Relaxed structures from a DFT study of a Ge vacancy near the interface of SiO2 on Ge(001)

They can include metastable forms and reference structures, such as a clean host or a free molecule. Learned potentials proposed many of the starting structures, and made any amorphous part.

A periodic cell (Ge95H4O71Si30, charge -2), relaxed in HSE06:
200
Lattice="11.3532 0 0 0 11.3532 0 -0.0758 -0.4005 28.642" pbc="T T T"
O 11.304 5.725 0.396
O 5.626 11.222 0.392
Ge 9.823 10.112 0.679
Ge 6.926 6.872 0.809
Ge 10.263 4.393 0.918
Ge 6.675 1.12 1.073
Ge 1.978 1.853 1.125
Ge 3.627 3.693 1.073
Ge 4.499 10.054 1.081
Ge 1.124 6.799 1.171
Ge 8.411 5.475 2.185
Ge 11.169 8.59 2.197
Ge 0.045 2.756 2.336
Ge 5.645 8.337 2.339
Ge 8.432 11.289 2.299
Ge 5.445 2.736 2.394
Ge 2.838 11.301 2.398
Ge 2.693 5.469 2.459
Ge 9.805 7.027 3.606
Ge 9.881 1.343 3.694
Ge 7.001 4.124 3.696
Ge 4.176 6.95 3.739
Ge 7.086 9.782 3.74
Ge 1.317 9.863 3.693
Ge 4.203 1.28 3.909
Ge 1.31 4.127 3.931
Ge 8.454 2.747 5.129
Ge 2.713 8.387 5.113
Ge 11.299 -0.06 5.157
Ge 5.588 5.53 5.162
Ge 11.194 5.637 5.161
Ge 8.467 8.368 5.161
Ge 5.654 11.186 5.205
Ge 2.764 2.696 5.299
Ge 9.88 9.822 6.547
Ge 7.062 1.298 6.572
Ge 9.891 4.112 6.589
Ge 1.385 6.929 6.595
Ge 7.01 6.969 6.553
Ge 4.154 9.786 6.552
Ge 1.259 1.372 6.684
Ge 4.13 4.203 6.662
Ge 8.494 -0.1 7.994
Ge 5.596 2.726 7.977
Ge 8.436 5.533 7.956
Ge 5.551 8.341 7.971
Ge 11.309 8.391 7.964
Ge 2.733 11.239 7.97
Ge 0.199 3.091 8.215
Ge 2.428 5.271 8.21
Ge 9.974 1.415 9.246
Ge 4.086 6.862 9.272
Ge 7.003 9.795 9.312
Ge 4.091 1.369 9.386
Ge 7.032 4.129 9.406
Ge 9.943 6.879 9.36
Ge 1.343 9.818 9.415
Ge 8.491 2.67 10.747
Ge 2.54 2.911 10.702
Ge 0.15 5.316 10.663
Ge 2.8 8.354 10.744
Ge 5.572 -0.136 10.79
Ge 11.267 -0.035 10.756
Ge 5.554 5.543 10.765
Ge 8.443 8.365 10.773
Ge 1.377 6.921 12.114
Ge 9.827 9.88 12.123
Ge 1.377 1.319 12.212
Ge 7.05 1.259 12.151
Ge 4.172 4.055 12.156
Ge 9.94 4.069 12.15
Ge 6.991 6.958 12.18
Ge 4.165 9.779 12.208
Ge 11.287 8.461 13.435
Ge 8.461 5.504 13.501
Ge 2.737 -0.175 13.643
Ge 5.644 2.635 13.574
Ge 2.815 5.526 13.56
Ge 8.405 -0.133 13.668
Ge 11.28 2.657 13.687
Ge 5.568 8.367 13.663
Ge 9.924 6.974 14.771
Ge 4.178 1.254 15.008
Ge 7.09 4.063 14.951
Ge 1.335 4.2 15.023
Ge 9.844 1.247 15.139
Ge 4.138 6.939 15.079
Ge 1.323 9.728 15.057
Ge 6.967 9.778 15.104
Ge 0.379 6.16 16.175
Ge 8.689 8.445 16.232
Ge 3.043 2.999 16.271
Ge 5.49 5.291 16.303
Ge 2.229 7.84 16.316
Ge 8.793 3.048 16.391
Ge 5.533 -0.119 16.511
Ge 11.001 10.875 16.476
H 9.888 4.106 16.557
O 9.898 9.554 16.847
O 4.249 4.159 16.858
O 6.616 0.982 17.378
O 8.246 7.62 17.726
O 2.45 2.348 17.83
O 6.426 5.673 17.784
O 10.881 6.052 17.755
H 2.5 8.182 17.783
O 4.608 10.432 17.83
O 8.364 2.719 18.096
O 5.698 8.086 18.147
O 11.304 -0.051 18.192
Si 6.926 7.062 18.437
Si 7.051 1.937 18.6
O 1.262 4.502 18.768
Si 5.176 9.391 18.929
O 5.891 2.969 19.008
Si 2.243 3.282 19.118
Si 0.153 5.596 19.16
O 8.965 10.572 19.35
Si 10.568 10.732 19.512
O 3.589 3.972 19.652
O 6.416 10.005 19.738
O 0.827 6.877 19.894
O 11.079 9.258 19.926
O 7.313 1.104 19.956
O 7.274 7 20.043
O 4.07 8.909 19.99
Si 5.084 3.739 20.142
O 10.402 4.932 20.122
Si 7.647 10.905 20.202
O 1.673 2.409 20.358
O 5.628 5.193 20.503
O 10.866 0.395 20.739
Si 0.519 8.186 20.788
O 9.573 2.646 21.207
Si 6.907 5.882 21.16
Si 9.598 4.257 21.333
O 8.095 4.808 21.302
O 1.88 8.882 21.323
Si 3.421 8.411 21.369
O 3.396 6.786 21.498
O 5.088 2.953 21.56
O 1.708 4.551 21.848
O 7.87 10.644 21.775
Si 10.459 1.459 21.869
Si 1.645 2.906 21.898
O 11.095 7.676 22.123
Si 2.697 5.695 22.48
O 0.38 2.173 22.554
O 4.202 9.092 22.61
O 10.326 4.608 22.74
O 6.514 6.405 22.654
O 2.885 2.438 22.803
Si 4.263 3.27 22.914
O 9.682 0.681 23.057
Si 8.198 0.066 23.15
O 3.897 4.836 23.156
O 7.189 1.302 23.386
O 1.796 6.572 23.498
O 4.87 0.156 23.569
Si 0.398 7.402 23.584
Si 4.368 10.019 23.927
O 5.126 2.73 24.141
O 8.353 5.379 24.145
Si 5.819 1.28 24.232
Si 9.932 5.153 24.204
Si 7.078 6.337 24.183
O 0.656 8.838 24.257
O 7.994 10.373 24.356
O 10.721 6.536 24.465
O 7.548 7.822 24.563
O 2.927 10.186 24.615
O 5.517 9.408 24.898
Si 7.116 9.262 25.135
Si 1.652 9.508 25.326
O 10.225 4.132 25.421
O 6.144 5.739 25.382
O 6.113 1.016 25.801
O 8.311 2.439 26.087
O 0.82 10.592 26.194
O 2.228 8.332 26.268
Si 9.208 3.688 26.61
H 9.653 7.966 26.652
O 7.527 9.327 26.699
Si 6.883 2.064 26.774
O 6.016 3.448 26.821
Si 6.538 4.987 26.792
O 8.167 4.913 26.922
Si 8.651 8.533 27.583
Si 0.797 10.868 27.802
Si 2.436 8.36 27.868
O 9.946 3.258 27.962
O 1.642 0.855 28.088
O 5.935 5.742 28.089
O 7.179 1.48 28.224
O 3.933 8.806 28.236
H 3.899 3.638 28.273
O 2.04 6.923 28.436
O 10.712 -0.345 28.508
O 8.012 7.405 28.513
O 1.451 9.521 28.47

A periodic cell (Ge95H4O71Si30, charge -3, net moment 1 μB), relaxed in HSE06:
200
Lattice="11.3532 0 0 0 11.3532 0 -0.0758 -0.4005 28.642" pbc="T T T"
O 11.309 5.722 0.39
O 5.631 11.219 0.397
Ge 9.819 10.111 0.699
Ge 6.928 6.87 0.812
Ge 10.267 4.393 0.923
Ge 6.675 1.121 1.085
Ge 1.977 1.848 1.135
Ge 3.625 3.688 1.083
Ge 4.502 10.053 1.092
Ge 1.124 6.795 1.177
Ge 8.413 5.473 2.189
Ge 11.17 8.586 2.207
Ge 0.048 2.758 2.345
Ge 5.647 8.335 2.348
Ge 8.434 11.296 2.315
Ge 5.447 2.735 2.404
Ge 2.84 11.297 2.407
Ge 2.691 5.466 2.468
Ge 9.806 7.023 3.617
Ge 9.888 1.349 3.71
Ge 7.006 4.123 3.707
Ge 4.174 6.944 3.75
Ge 1.319 9.858 3.706
Ge 7.088 9.781 3.751
Ge 4.205 1.278 3.92
Ge 1.312 4.124 3.946
Ge 8.463 2.753 5.146
Ge 2.711 8.376 5.127
Ge 11.307 -0.058 5.167
Ge 5.587 5.523 5.171
Ge 11.195 5.635 5.172
Ge 8.467 8.367 5.17
Ge 5.657 11.183 5.214
Ge 2.768 2.689 5.309
Ge 7.069 1.298 6.58
Ge 9.897 4.121 6.617
Ge 1.377 6.923 6.619
Ge 7.006 6.965 6.562
Ge 4.153 9.779 6.559
Ge 9.886 9.825 6.555
Ge 1.265 1.37 6.704
Ge 4.132 4.196 6.68
Ge 8.499 -0.098 8
Ge 5.599 2.71 7.981
Ge 8.434 5.548 7.968
Ge 5.549 8.338 7.977
Ge 11.296 8.393 7.973
Ge 2.748 11.235 7.975
Ge 0.221 3.094 8.23
Ge 2.425 5.253 8.222
Ge 9.979 1.42 9.257
Ge 4.081 6.858 9.283
Ge 7.002 9.797 9.326
Ge 4.12 1.339 9.412
Ge 7.031 4.127 9.404
Ge 9.908 6.915 9.393
Ge 1.343 9.818 9.413
Ge 2.537 2.903 10.602
Ge 0.129 5.345 10.587
Ge 5.581 -0.144 10.779
Ge 11.275 -0.032 10.763
Ge 8.495 2.68 10.754
Ge 5.549 5.534 10.77
Ge 2.791 8.352 10.751
Ge 8.427 8.383 10.772
Ge 4.149 4.024 12.126
Ge 9.947 4.107 12.131
Ge 1.341 6.92 12.098
Ge 9.826 9.884 12.129
Ge 1.411 1.333 12.187
Ge 7.049 1.261 12.15
Ge 6.987 6.958 12.179
Ge 4.165 9.78 12.207
Ge 11.296 8.47 13.434
Ge 2.797 5.514 13.521
Ge 8.458 5.501 13.498
Ge 2.728 -0.172 13.637
Ge 5.639 2.65 13.558
Ge 11.29 2.667 13.647
Ge 8.403 -0.128 13.66
Ge 5.562 8.363 13.653
Ge 9.922 6.982 14.762
Ge 7.085 4.066 14.95
Ge 4.179 1.261 14.996
Ge 1.331 4.199 15.007
Ge 4.124 6.925 15.049
Ge 9.859 1.257 15.115
Ge 1.327 9.732 15.063
Ge 6.962 9.777 15.098
Ge 0.375 6.158 16.159
Ge 8.689 8.451 16.222
Ge 3.041 3.004 16.255
Ge 5.478 5.29 16.294
Ge 2.227 7.83 16.302
Ge 8.799 3.05 16.372
Ge 5.528 -0.115 16.5
H 9.89 4.112 16.549
Ge 10.999 10.882 16.467
O 4.237 4.164 16.871
O 9.886 9.57 16.852
O 6.622 0.968 17.386
O 8.242 7.622 17.722
O 2.446 2.35 17.821
O 6.403 5.685 17.785
O 10.887 6.057 17.754
H 2.51 8.152 17.772
O 4.601 10.449 17.834
O 8.377 2.715 18.084
O 5.698 8.106 18.149
O 11.288 -0.043 18.194
Si 6.919 7.072 18.427
Si 7.066 1.935 18.59
O 1.286 4.52 18.769
Si 5.168 9.406 18.927
O 5.907 2.968 19.007
Si 2.246 3.281 19.107
Si 0.163 5.602 19.152
O 8.956 10.551 19.361
Si 10.558 10.73 19.507
O 3.594 3.942 19.675
O 6.395 10.023 19.758
O 0.829 6.88 19.902
O 11.083 9.262 19.931
O 7.332 1.111 19.956
O 7.263 7.008 20.039
O 4.062 8.914 19.989
Si 5.098 3.728 20.143
O 10.417 4.928 20.118
Si 7.641 10.909 20.206
O 1.648 2.413 20.341
O 5.63 5.186 20.509
O 10.848 0.392 20.741
Si 0.519 8.188 20.791
O 9.57 2.653 21.209
Si 6.907 5.888 21.154
Si 9.604 4.264 21.327
O 8.104 4.824 21.296
O 1.88 8.88 21.335
Si 3.421 8.41 21.366
O 3.397 6.784 21.493
O 5.116 2.946 21.566
O 1.703 4.55 21.845
O 7.864 10.652 21.781
Si 10.454 1.461 21.868
Si 1.639 2.905 21.881
O 11.094 7.678 22.128
O 0.38 2.171 22.55
Si 2.697 5.691 22.472
O 4.206 9.085 22.611
O 10.33 4.612 22.737
O 6.518 6.409 22.652
O 2.889 2.431 22.771
Si 4.266 3.262 22.903
O 9.677 0.691 23.062
O 3.896 4.828 23.145
Si 8.194 0.074 23.154
O 7.184 1.309 23.393
O 1.8 6.568 23.494
O 4.873 0.149 23.569
Si 0.402 7.399 23.585
Si 4.371 10.011 23.928
O 5.106 2.721 24.145
O 8.357 5.383 24.14
Si 5.813 1.278 24.238
Si 9.934 5.15 24.203
Si 7.081 6.34 24.181
O 0.661 8.833 24.262
O 7.992 10.378 24.359
O 10.728 6.53 24.469
O 7.552 7.826 24.562
O 2.93 10.18 24.614
O 5.52 9.403 24.899
Si 7.12 9.263 25.14
Si 1.657 9.504 25.332
O 10.223 4.122 25.414
O 6.148 5.74 25.379
O 6.109 1.013 25.805
O 8.312 2.43 26.088
O 0.825 10.59 26.194
O 2.235 8.328 26.272
Si 9.21 3.681 26.61
H 9.662 7.992 26.659
O 7.529 9.332 26.701
Si 6.883 2.061 26.779
O 6.017 3.447 26.81
Si 6.54 4.986 26.792
O 8.168 4.908 26.912
Si 8.653 8.539 27.595
Si 0.794 10.864 27.806
Si 2.439 8.358 27.875
O 9.95 3.257 27.96
O 1.637 0.852 28.092
O 5.935 5.735 28.088
O 7.175 1.48 28.227
O 3.934 8.809 28.24
H 3.895 3.629 28.279
O 2.042 6.921 28.439
O 10.702 -0.356 28.496
O 8.007 7.385 28.485
O 1.448 9.517 28.469

A periodic cell (Ge95H4O71Si30, charge -4), relaxed in HSE06:
200
Lattice="11.3532 0 0 0 11.3532 0 -0.0758 -0.4005 28.642" pbc="T T T"
O 11.321 5.712 0.385
O 5.642 11.211 0.403
Ge 9.819 10.105 0.72
Ge 6.933 6.865 0.819
Ge 10.276 4.388 0.929
Ge 6.679 1.117 1.097
Ge 1.982 1.839 1.149
Ge 3.629 3.68 1.095
Ge 4.509 10.047 1.102
Ge 1.128 6.787 1.185
Ge 8.421 5.468 2.195
Ge 11.175 8.577 2.22
Ge 8.44 11.299 2.333
Ge 5.454 2.731 2.416
Ge 0.054 2.755 2.356
Ge 5.651 8.327 2.359
Ge 2.847 11.287 2.42
Ge 2.694 5.458 2.479
Ge 9.812 7.015 3.632
Ge 9.899 1.35 3.729
Ge 7.018 4.119 3.718
Ge 1.326 9.846 3.72
Ge 4.177 6.932 3.765
Ge 7.094 9.776 3.764
Ge 4.211 1.272 3.931
Ge 1.318 4.117 3.963
Ge 2.709 8.358 5.147
Ge 11.319 -0.063 5.181
Ge 8.479 2.758 5.167
Ge 5.594 5.512 5.182
Ge 11.2 5.627 5.189
Ge 8.471 8.363 5.183
Ge 5.663 11.176 5.225
Ge 2.777 2.679 5.323
Ge 7.08 1.296 6.588
Ge 7.007 6.956 6.574
Ge 4.155 9.768 6.568
Ge 9.895 9.822 6.567
Ge 1.272 1.364 6.723
Ge 9.909 4.126 6.654
Ge 4.139 4.189 6.696
Ge 1.37 6.909 6.652
Ge 8.507 -0.099 8.007
Ge 5.605 2.694 7.986
Ge 8.443 5.567 7.99
Ge 5.549 8.331 7.985
Ge 11.277 8.382 7.993
Ge 2.762 11.228 7.98
Ge 2.424 5.224 8.246
Ge 0.254 3.096 8.26
Ge 9.984 1.427 9.271
Ge 4.073 6.855 9.296
Ge 7 9.798 9.339
Ge 4.146 1.31 9.434
Ge 7.032 4.127 9.401
Ge 1.342 9.815 9.411
Ge 9.888 6.934 9.456
Ge 2.539 2.887 10.501
Ge 0.154 5.329 10.475
Ge 11.279 -0.032 10.768
Ge 8.501 2.696 10.764
Ge 5.545 5.527 10.774
Ge 2.774 8.346 10.763
Ge 8.408 8.401 10.771
Ge 5.589 11.201 10.771
Ge 7.045 1.269 12.146
Ge 4.118 4.005 12.09
Ge 9.961 4.161 12.1
Ge 1.285 6.911 12.071
Ge 9.818 9.891 12.134
Ge 1.432 1.352 12.157
Ge 6.98 6.962 12.18
Ge 4.159 9.784 12.202
Ge 11.299 8.479 13.429
Ge 5.624 2.668 13.539
Ge 2.771 5.512 13.481
Ge 8.452 5.499 13.491
Ge 2.714 -0.162 13.626
Ge 11.289 2.685 13.605
Ge 5.55 8.363 13.645
Ge 8.396 -0.116 13.654
Ge 9.913 6.992 14.754
Ge 7.074 4.073 14.943
Ge 4.175 1.269 14.981
Ge 1.323 4.201 14.989
Ge 4.106 6.913 15.02
Ge 9.869 1.269 15.09
Ge 1.325 9.738 15.06
Ge 6.953 9.779 15.09
Ge 0.368 6.16 16.141
Ge 3.035 3.011 16.239
Ge 8.684 8.46 16.215
Ge 8.8 3.056 16.349
Ge 5.462 5.292 16.285
Ge 2.22 7.826 16.284
Ge 5.52 -0.108 16.487
H 9.884 4.124 16.54
Ge 10.996 10.889 16.456
O 4.225 4.167 16.881
O 9.872 9.587 16.856
O 6.617 0.964 17.391
O 8.233 7.63 17.721
O 2.438 2.355 17.812
O 6.38 5.699 17.788
O 10.891 6.064 17.752
H 2.512 8.132 17.758
O 4.59 10.468 17.838
O 8.386 2.714 18.07
O 11.276 -0.036 18.195
O 5.691 8.124 18.151
Si 6.907 7.082 18.419
Si 7.077 1.938 18.579
O 1.305 4.54 18.773
Si 5.157 9.424 18.924
O 5.923 2.976 19.008
Si 2.248 3.284 19.096
Si 0.169 5.611 19.144
O 8.946 10.536 19.367
Si 10.548 10.732 19.502
O 3.598 3.921 19.689
O 6.377 10.04 19.77
O 0.828 6.887 19.908
O 11.082 9.27 19.942
O 7.346 1.12 19.952
O 7.247 7.019 20.037
O 4.052 8.926 19.99
Si 5.108 3.723 20.143
O 10.43 4.929 20.116
Si 7.633 10.915 20.205
O 1.63 2.42 20.327
O 5.628 5.183 20.521
O 10.831 0.396 20.739
Si 0.516 8.193 20.796
O 9.563 2.663 21.211
Si 6.904 5.898 21.152
Si 9.608 4.275 21.322
O 8.112 4.843 21.293
O 1.877 8.881 21.348
Si 3.419 8.413 21.365
O 3.397 6.786 21.49
O 5.132 2.939 21.569
O 1.7 4.552 21.841
O 7.856 10.662 21.783
Si 10.445 1.468 21.863
Si 1.634 2.907 21.866
O 11.092 7.681 22.134
O 0.377 2.173 22.542
Si 2.697 5.691 22.465
O 4.208 9.08 22.614
O 2.888 2.428 22.748
O 10.333 4.618 22.735
O 6.52 6.416 22.654
Si 4.265 3.257 22.893
O 9.67 0.703 23.063
O 3.895 4.822 23.135
Si 8.189 0.081 23.155
O 7.177 1.315 23.398
O 1.803 6.566 23.491
O 4.872 0.144 23.571
Si 0.405 7.396 23.588
Si 4.374 10.005 23.931
O 5.089 2.715 24.148
O 8.361 5.388 24.138
Si 5.806 1.278 24.243
Si 9.937 5.148 24.203
Si 7.085 6.345 24.184
O 0.667 8.828 24.269
O 7.991 10.383 24.357
O 10.736 6.525 24.474
O 7.559 7.829 24.567
O 2.934 10.173 24.619
O 5.525 9.399 24.901
Si 7.126 9.267 25.145
Si 1.663 9.497 25.342
O 10.222 4.113 25.409
O 6.153 5.742 25.381
O 6.106 1.011 25.808
O 8.314 2.422 26.09
O 0.832 10.586 26.199
O 2.242 8.321 26.278
Si 9.213 3.673 26.612
H 9.669 8.015 26.667
O 7.536 9.344 26.703
Si 6.884 2.056 26.783
O 6.021 3.444 26.8
Si 6.544 4.983 26.795
O 8.172 4.901 26.906
Si 8.654 8.547 27.608
Si 0.794 10.857 27.814
Si 2.446 8.352 27.885
O 9.957 3.253 27.958
O 1.636 0.844 28.101
O 5.937 5.723 28.093
O 7.172 1.477 28.23
O 3.94 8.808 28.243
H 3.893 3.618 28.288
O 2.05 6.914 28.444
O 10.697 -0.371 28.49
O 7.996 7.371 28.457
O 1.45 9.508 28.471

A periodic cell (Ge95H4O71Si30, charge +2), relaxed in HSE06:
200
Lattice="11.3532 0 0 0 11.3532 0 -0.0758 -0.4005 28.642" pbc="T T T"
O 8.074 7.936 0.033
O 11.304 5.724 0.425
O 5.619 11.218 0.392
Ge 9.852 10.122 0.599
Ge 6.913 6.87 0.801
Ge 10.258 4.385 0.89
Ge 6.692 1.112 1.026
Ge 3.657 3.691 1.042
Ge 4.501 10.034 1.047
Ge 2.006 1.848 1.093
Ge 1.136 6.808 1.145
Ge 8.416 5.478 2.163
Ge 11.165 8.599 2.154
Ge 8.437 11.26 2.242
Ge 0.048 2.737 2.283
Ge 5.64 8.326 2.325
Ge 5.463 2.716 2.364
Ge 2.708 5.468 2.416
Ge 2.853 11.289 2.366
Ge 9.886 1.325 3.635
Ge 9.805 7.039 3.567
Ge 7.012 4.117 3.665
Ge 4.171 6.939 3.712
Ge 7.092 9.775 3.7
Ge 1.321 9.852 3.657
Ge 4.219 1.266 3.873
Ge 1.311 4.12 3.858
Ge 8.447 2.694 5.083
Ge 5.621 5.562 5.123
Ge 11.212 5.625 5.079
Ge 2.752 8.398 5.083
Ge 8.468 8.372 5.129
Ge 11.26 11.262 5.11
Ge 2.762 2.703 5.214
Ge 5.669 11.174 5.166
Ge 7.063 1.282 6.55
Ge 9.811 4.221 6.513
Ge 1.271 7.009 6.534
Ge 7.03 6.968 6.542
Ge 4.172 9.785 6.532
Ge 9.882 9.805 6.536
Ge 1.376 1.279 6.593
Ge 4.217 4.093 6.581
Ge 11.129 2.632 7.845
Ge 2.88 5.699 7.863
Ge 5.59 8.368 7.928
Ge 8.458 11.21 7.949
Ge 5.643 2.689 7.994
Ge 8.417 5.569 7.995
Ge 11.272 8.418 8.007
Ge 2.775 11.193 7.987
Ge 4.154 1.309 9.376
Ge 9.85 1.288 9.414
Ge 7.036 4.127 9.41
Ge 9.896 6.928 9.396
Ge 4.21 6.983 9.449
Ge 1.348 9.817 9.422
Ge 7.004 9.791 9.35
Ge 2.687 2.772 10.737
Ge 0.065 5.416 10.683
Ge 5.59 -0.15 10.827
Ge 11.294 -0.082 10.82
Ge 8.454 2.706 10.818
Ge 5.609 5.52 10.831
Ge 2.771 8.397 10.818
Ge 8.425 8.386 10.818
Ge 7.042 1.248 12.195
Ge 1.358 1.33 12.246
Ge 4.17 4.079 12.194
Ge 9.954 4.081 12.176
Ge 1.374 6.918 12.152
Ge 7.001 6.98 12.238
Ge 9.809 9.877 12.178
Ge 4.181 9.794 12.255
Ge 8.471 5.514 13.538
Ge 11.268 8.452 13.477
Ge 5.628 2.616 13.613
Ge 2.806 5.532 13.602
Ge 2.748 -0.162 13.675
Ge 8.408 -0.119 13.721
Ge 11.289 2.689 13.725
Ge 5.568 8.378 13.714
Ge 9.921 6.971 14.818
Ge 7.083 4.062 14.956
Ge 4.167 1.254 15.054
Ge 1.341 4.215 15.07
Ge 4.135 6.953 15.117
Ge 1.317 9.738 15.072
Ge 6.967 9.793 15.14
Ge 9.846 1.275 15.17
Ge 0.378 6.173 16.229
Ge 3.039 3 16.321
Ge 5.505 5.307 16.322
Ge 8.681 8.453 16.268
Ge 8.78 3.07 16.427
Ge 2.228 7.86 16.355
Ge 11.007 10.902 16.503
Ge 5.534 -0.117 16.555
H 9.854 4.152 16.562
O 4.262 4.167 16.826
O 9.918 9.562 16.795
O 6.609 1.021 17.352
O 2.444 2.344 17.849
O 6.485 5.673 17.751
O 10.86 6.036 17.766
O 8.259 7.647 17.753
H 2.522 8.232 17.805
O 4.611 10.404 17.824
O 8.346 2.728 18.103
O 5.694 8.058 18.14
O -0.032 -0.032 18.188
Si 6.939 7.062 18.461
Si 7.026 1.948 18.619
O 1.22 4.472 18.756
Si 5.191 9.367 18.942
O 5.865 2.978 19.003
Si 2.231 3.285 19.15
Si 0.136 5.581 19.188
O 8.989 10.61 19.332
Si 10.59 10.744 19.528
O 3.579 4.014 19.604
O 6.46 9.984 19.689
O 7.287 1.093 19.949
O 0.824 6.872 19.877
O 11.096 9.256 19.88
O 4.086 8.904 19.997
Si 5.059 3.761 20.14
O 10.373 4.927 20.128
O 7.296 6.99 20.051
Si 7.664 10.901 20.197
O 1.706 2.404 20.392
O 5.625 5.214 20.466
O 10.902 0.396 20.747
Si 0.521 8.189 20.772
O 9.576 2.627 21.212
Si 6.903 5.867 21.165
Si 9.581 4.237 21.346
O 8.072 4.776 21.307
O 1.881 8.886 21.299
Si 3.418 8.411 21.377
O 3.392 6.789 21.504
O 5.045 2.984 21.554
O 7.88 10.635 21.764
Si 10.474 1.452 21.886
Si 1.654 2.909 21.936
O 1.716 4.554 21.85
O 11.085 7.691 22.099
Si 2.692 5.706 22.495
O 0.38 2.18 22.575
O 4.191 9.101 22.616
O 10.313 4.608 22.745
O 6.501 6.388 22.652
O 2.884 2.453 22.858
Si 4.259 3.294 22.937
Si 8.21 0.053 23.146
O 9.698 0.655 23.058
O 3.893 4.858 23.184
O 7.206 1.293 23.381
O 1.775 6.587 23.495
O 4.871 0.172 23.56
Si 0.38 7.419 23.564
Si 4.362 10.039 23.922
O 5.164 2.753 24.135
Si 5.83 1.29 24.214
Si 9.924 5.173 24.199
O 8.338 5.365 24.168
Si 7.063 6.325 24.177
O 0.641 8.858 24.238
O 10.691 6.569 24.45
O 7.996 10.361 24.355
O 7.524 7.811 24.562
O 2.924 10.213 24.621
O 5.505 9.425 24.904
Si 7.1 9.257 25.112
Si 1.644 9.522 25.295
O 10.234 4.175 25.44
O 6.132 5.731 25.389
O 6.115 1.028 25.794
O 8.304 2.475 26.078
O 0.808 10.59 26.195
O 2.214 8.343 26.25
Si 9.202 3.72 26.596
H 9.589 7.806 26.666
O 7.519 9.3 26.691
Si 6.882 2.074 26.754
Si 6.534 4.991 26.787
O 6.013 3.455 26.871
O 8.162 4.938 26.966
Si 8.629 8.493 27.55
Si 2.437 8.363 27.834
Si 0.827 10.874 27.785
O 9.933 3.26 27.959
O 1.689 0.858 28.074
O 5.935 5.774 28.089
O 7.205 1.473 28.208
O 3.943 8.775 28.229
H 3.94 3.648 28.25
O 2.037 6.927 28.422
O 1.478 9.531 28.478
O 10.771 -0.305 28.559
